First-principles data

With HSE06-D3(BJ) on r2SCAN+rVV10 geometries, we obtain for one H2 molecule on free-standing pristine monolayer 1H-MoS2 (dissociated and chemisorbed) (remark: one such state, which may not be the lowest) a calculated Γ-point band gap (81-atom sheet supercell) of 1.19 eV.